Task: estimate the r²SCAN result for the hydrogen-hydrogen pair (H_i–H_i) in monoclinic ZrO2 (P21/c) (charge 0, C1 symmetry, local vibrational mode: the 4th highest of 4, mainly a rattling of the whole H2 molecule).
Answer: harmonic frequency ω 952 cm-1

Task: estimate the HSE06 at r2SCAN's lattice result for phosphorus on the zinc site in wurtzite ZnO (P63mc) (charge +3, C3v symmetry, local vibrational mode: the 3rd highest of 3 found about its light atoms, mostly of atoms other than the defect's P) (remark: its lab check passed, but had no case like this; further local modes may be missing).
Answer: harmonic frequency ω 890 cm-1

Q: What does rev-vdW-DF2 give for the band of the bend of NH bonded to Al and Hf (the higher in wavenumber of 2 such; one mode per cell) at the reacting site after the step N-H* + HfCl4 → N-HfCl3* + HCl on AlN(10-10) with all Al on-top sites singly occupied by NH2 and all N on-top sites by H (supercell cross-section 0.9 nm²) (remark: the product may have lower forms)?
A: The harmonic frequency ω is 974 cm-1.

Q: What does ωB97X-D3(BJ) give for gaseous GeOBr2⁻ (doublet, anion of: dibromooxogermanium)?
A: The harmonic wavenumber of normal mode 1 of 6 in order of increasing frequency is 79 cm-1, the harmonic wavenumber of normal mode 2 of 6 in order of increasing frequency is 157 cm-1, the harmonic wavenumber of normal mode 3 of 6 in order of increasing frequency is 167 cm-1, the harmonic wavenumber of normal mode 4 of 6 in order of increasing frequency is 242 cm-1, the harmonic wavenumber of normal mode 5 of 6 in order of increasing frequency is 250 cm-1 and the harmonic wavenumber of normal mode 6 of 6 in order of increasing frequency is 876 cm-1.

Q: What does rev-vdW-DF2 give for the band of the antisymmetric Si-O stretch of O bonded to two Si (mixed with the rock of CH3 bonded to N; one mode per cell) at the reacting site after the step O-H* + SiMe2(NMe2)2 → O-SiMe(NMe2)2* + CH4 on (101) surface of α-cristobalite SiO2 with 4.9 Q³ silanols/nm² (supercell cross-section 1.6 nm²) (remark: such values missed their lab check in r2SCAN+rVV10; the product may have lower forms)?
A: The harmonic frequency ω is 1086 cm-1.

Task: estimate the rev-vdW-DF2 result for the band of the torsion of CH3 bonded to Si (2 modes per cell) at the reacting site after the step O-H* + SiMe3(NMe2) → O-SiMe3* + HNMe2 on OH-terminated 4H-SiC(0001) (one OH per surface Si atom) (supercell cross-section 1.0 nm²) (remark: an idealized termination; the product may have lower forms; less sure, as it couples to atoms that were held).
Answer: intensity-weighted harmonic frequency ΣI_iω_i/ΣI_i 291 cm-1

Task: estimate the HSE06 at r2SCAN's lattice result for the carbon-phosphorus pair (C_Si–P_Si) in β-Si3N4 (P63/m) (charge +1, Cs symmetry, local vibrational mode: the 3rd highest of 5).
Answer: harmonic frequency ω 1230 cm-1

Task: estimate the r2SCAN+rVV10 result for the band of the skeletal bend at N bonded to two C and two Hf (mixed with the rock of CH3 bonded to N; the higher in wavenumber of 2 such; one mode per cell) at the reacting site after the step SiMe3(NMe2) → SiMe3* + NMe2* on bare monoclinic HfO2(-111) (1.3 nm² cell) (remark: such values missed their lab check in r2SCAN+rVV10; the product may have lower forms).
Answer: harmonic frequency ω 545 cm-1 and ω_harm (D in place of H) 464 cm-1